Task: estimate the HSE06 result for the vacancy–F complex (V_O–F_O) in ferroelectric orthorhombic hafnium oxide (charge 0, spin 1/2, on the O site with 3 Hf at a mean 2.10 Å and the O site with 4 Hf at a mean 2.18 Å, about C1 symmetry, nucleus: Hf with 7 O at 2.04 to 2.27 Å, 3.49 Å from the atom with the most spin) (remark: hardly checked against measurements for such a metal; the electron may be partly the host's own; the orbital term is left out, and may be large; the isotropic part lacks core polarization).
Answer: isotropic ¹⁷⁷Hf hyperfine coupling a 9.40 MHz and axial ¹⁷⁷Hf hyperfine coupling b (A∥ = a + 2b) 0.40 MHz